DFT results

AuAgIn (space group F-43m); r2SCAN meta-GGA (remark: without LO-TO splitting); maximum zone-center phonon frequency (no LO-TO splitting) 135 cm-1
Sc2Au2CuAg (space group I4/mmm); DFT (PBEsol) (remark: without LO-TO splitting); maximum zone-center phonon frequency (no LO-TO splitting) 250 cm-1
CdSnBiSb (space group I212121); PET-OMAD-S (machine-learned potential) (remark: without LO-TO splitting); maximum zone-center phonon frequency (no LO-TO splitting) 169 cm-1
MgBe2Sb2 (space group P-3m1); r2SCAN meta-GGA (remark: without LO-TO splitting); maximum zone-center phonon frequency (no LO-TO splitting) 425 cm-1
IrRhPt10 (space group I4/mmm, no. 139), biaxial ε∥ = +1.5%, (001) plane; DFT (PBEsol) (remark: without LO-TO splitting); maximum zone-center phonon frequency (no LO-TO splitting) 208 cm-1
Sc2Te2Se (space group Cc, no. 9); r2SCAN meta-GGA (remark: without LO-TO splitting); maximum zone-center phonon frequency (no LO-TO splitting) 275 cm-1
BeHgMg2S4 (space group R3m, no. 160); DFT (PBEsol) (remark: without LO-TO splitting); maximum zone-center phonon frequency (no LO-TO splitting) 592 cm-1
Rh2In3 (space group P-3m1, no. 164), ε_[0001] = -1.6%, uniaxial; PET-OMat-S (machine-learned potential) (remark: without LO-TO splitting); maximum zone-center phonon frequency (no LO-TO splitting) 202 cm-1